DFT results

Ti segregated at the Σ7 (321)[-111] symmetric tilt grain boundary in fcc Cu, one solute per 0.96 nm² of boundary area by r²SCAN (remark: not checked against measurements) -> E(solute at its most stable site on either fracture surface) − E(solute on a substitutional site in bulk Cu) -0.34 eV
Ta segregant at the N-terminated Cu(111)/WC-type TaN(0001) coincidence interface, solute coverage 1 atom per 0.66 nm², 4:3 coincidence cell, 30° rotation, TaN strained -0.6% and -0.6% by r²SCAN (remark: not checked against measurements; an idealized interface, with no sites tried inside the TaN; the two sides sheared, so it depends on the coverage; the fracture surfaces are metastable) -> ΔE_seg (free surface) for a solute moving from a bulk Cu substitutional site onto the Cu fracture surface, negative if bound -0.02 eV